At the r²SCAN level, the [11̄00]-tilt symmetric grain boundary on (112̄5) in hcp-Zr (remark: may depend on the cell's size) shows a nearest-neighbor Zr-Zr distance (shortest) of 2.78 Å.